## TaCo(010) slab (space group Cmcm, No. 63), slab thickness = 12.4 Å
r2SCAN+rVV10 results
work function φ: 3.98 eV

## Ba₆Al₂Sb₄SO₁₇ (space group C2/m, No. 12)
r2SCAN meta-GGA results
D(E) averaged from about 0.4 eV below to about 0.4 eV above E_F: 0.065 states/eV per atom

## InAl5Sb6 (space group P3m1), Pb substituting for In, 1 in 4
PBEsol+D3(BJ) results
remark: doubtful: the moment doesn't fit the electron count, so bands are partly filled on this k-mesh
net spin magnetization integrated over the cell: 0.558 Bohr magnetons
maximum local spin moment: 0.059 Bohr magnetons

## GaAlNAs(100) slab (space group Pmn2₁, No. 31), slab thickness = 8.7 Å
HSE06 hybrid DFT results
E_vac − E_VBM: 5.52 eV